First-principles data

## Ge3Ti5 (#193), Na_{Ti} defect (8-fold site), substituted fraction x = 1/20
HSE06 hybrid DFT results
density of states within about 0.4 eV of the Fermi level: 0.417 states/eV per atom

## Cu2La2P3 (#2)
DFT-LDA results
density of states within about 0.4 eV of the Fermi level: 0.165 states/eV per atom

## Ir3Pt (#123)
rev-vdW-DF2 results
density of states within about 0.4 eV of the Fermi level: 1.059 states/eV per atom

## Cu6Ru6Nb3Ir (P3m1)
r2SCAN meta-GGA results
density of states within about 0.4 eV of the Fermi level: 0.648 states/eV per atom
energy of mixing from Cu3Ru3Ir2 and Cu3Ru3Nb2 in the P-3m1 structure: 24.36 meV/atom

## Al2TiW5 (#115)
WC results
density of states within about 0.4 eV of the Fermi level: 0.562 states/eV per atom

## Ca3Ga3Ni2 (#11), Hf_{Ca} defect (9-fold site), substituted fraction x = 1/12
WC results
density of states within about 0.4 eV of the Fermi level: 0.658 states/eV per atom

## CuO (cupric oxide) (#131), Ge_{Cu} defect, substituted fraction x = 1/16
HSE06 hybrid DFT results
density of states within about 0.4 eV of the Fermi level: 0.348 states/eV per atom

## La8P3Se5 (R-3m), neutral Se vacancy (site 2 of 3), 32-atom cell
rMS-RPBEl results
density of states within about 0.4 eV of the Fermi level: 0.478 states/eV per atom

## BaCa3Pd (#221), Ni_{Pd} defect, substituted fraction x = 1/8
r2SCAN+rVV10 results
density of states within about 0.4 eV of the Fermi level: 0.843 states/eV per atom

## CuGeTi (#186), V_{Cu}^× defect, simulation box of 36 atoms
r2SCAN+SOC results
density of states within about 0.4 eV of the Fermi level: 0.460 states/eV per atom

## A15 AuTa3, Sc_{Ta} defect, substituted fraction x = 1/24
r2SCAN meta-GGA results
density of states within about 0.4 eV of the Fermi level: 1.011 states/eV per atom

## Al4CoCu7Mn4 (#215)
r2SCAN meta-GGA results
density of states within about 0.4 eV of the Fermi level: 0.364 states/eV per atom
spin polarisation near the Fermi level: -15.24 %
largest spin moment on one atom: 3.679 μB

## B7CCr2Fe4Mg2 (#42), middle dopant–dopant configuration
DFT (PBEsol) results
density of states within about 0.4 eV of the Fermi level: 0.529 states/eV per atom
spin polarisation near the Fermi level: -10.02 %
net spin moment of the cell: 8.046 μB
largest spin moment on one atom: 1.118 μB
interaction energy of the pair (negative for attraction): 0.010 eV

## Al3AsIn3N5 (#8)
DFT (PBEsol) results
density of states within about 0.4 eV of the Fermi level: 0.091 states/eV per atom

## La4AgZn2Al (C2/m)
r2SCAN+SOC results
density of states within about 0.4 eV of the Fermi level: 0.889 states/eV per atom

## CuPt7Zn (#149)
SOGGA11 results
density of states within about 0.4 eV of the Fermi level: 0.868 states/eV per atom
energy of mixing from Pt7Cu2 and Pt7Zn2 in the P-31m structure: -13.31 meV/atom

## CrFeP4RhRu (#6)
DFT (PBEsol) results
density of states within about 0.4 eV of the Fermi level: 0.619 states/eV per atom
spin polarisation near the Fermi level: -20.80 %
shear modulus (Hill average): 108.1 GPa
Young's modulus (Hill average): 278.2 GPa
highest zone-centre vibration of the computed cell: 457.7 cm⁻¹
largest spin moment on one atom: 0.611 μB

## AlIr7 (#225), V_{Al}^× defect, simulation box of 32 atoms
optPBE-vdW results
remark: doubtful
density of states within about 0.4 eV of the Fermi level: 0.875 states/eV per atom

## CoHfIn5 (#123), V_{In}^× defect (11-fold site), simulation box of 28 atoms
HSE06 hybrid DFT results
density of states within about 0.4 eV of the Fermi level: 0.331 states/eV per atom

## AuCu4Pt4 (#44)
DFT (PBEsol) results
density of states within about 0.4 eV of the Fermi level: 0.680 states/eV per atom
energy of mixing from Pt8Au and Cu8Au in the Immm structure: -90.67 meV/atom

## Al9Ca2La (#12), V_{Ca}^× defect, simulation box of 36 atoms
r2SCAN meta-GGA results
density of states within about 0.4 eV of the Fermi level: 0.437 states/eV per atom

## Cu4RhTa (#216), Pd_{Cu} defect, Pd doping level: 6.25%
r2SCAN+SOC results
density of states within about 0.4 eV of the Fermi level: 0.437 states/eV per atom

## Si2Ti3 (#127)
HSE06 hybrid DFT results
density of states within about 0.4 eV of the Fermi level: 0.551 states/eV per atom

## AsPd2PtSr (#12), La_{Sr} defect, substituted fraction x = 1/6
HISS results
density of states within about 0.4 eV of the Fermi level: 0.340 states/eV per atom